formula	case	theory	remark	minimum bond distance r_min(Ir–Ir) [angstrom]	max. Ir-Ir bond distance [angstrom]	d(Ir–B_ads) [angstrom]
bare (111)-oriented iridium surface	surface Ir atom (bonded to 9 Ir, and to B of the adsorbate; 0.1 Å above the adsorbate-free surface's top heavy atom) beside reacted BH3 (split into BH (on Ir) and 2 × H (on Ir)), surface coverage 0.98 nm⁻²	r²SCAN+rVV10	other products may be lower	2.66	2.80	2.10